First-principles data

MACE-MPA-0 (machine-learned potential) predicts that ZnAg2 in I4/mmm, tetragonal (under biaxial strain of -1.2% in the (100) plane) has a lowest ω_opt(Γ) (< 0 if imaginary) of 87.74 cm-1. r2SCAN+D4 gives Mg2SrO3 in Immm, orthorhombic a calculated bandgap of 4.13 eV.